Simulation summary

Formula & System & Functional & Result \\
\hline
the reactant complex of the gas-phase protolysis Sc(Me-amd)Cp2 + N2H4 → Sc(Me-amd)(NH2NH)Cp + CpH & singlet; Me-amd: N,N'-dimethylacetamidinate & ωB97X-D3(BJ) & r_Sc–C (bond cleaved in the reaction) 2.51 Å; Mayer bond order of the Sc–C bond broken in the reaction 1.61; r_H–N (bond cleaved in the reaction) 1.01 Å; Mayer bond order of the H–N bond broken in the reaction 0.94; r(Sc–N) for the bond made in the reaction 2.42 Å; scandium-nitrogen bond order from Mayer analysis for the bond that the reaction forms 0.38 \\
the gas-phase ligand exchange ScBr3 + Al(C2H5)3 → Sc(C2H5)Br2 + Al(C2H5)2Br & - & ωB97X-D3(BJ) & Sc-C distance (new bond, first product) 2.11 Å; BO_Mayer(Sc–C) of the new bond in product 1 1.02; Hirshfeld charge of Sc in the first product 0.55 e; new Al–Br bond length in the second product 2.27 Å; Mayer bond order of the second product's new aluminum–bromine bond 1.12; Hirshfeld charge on Al in the second product 0.54 e \\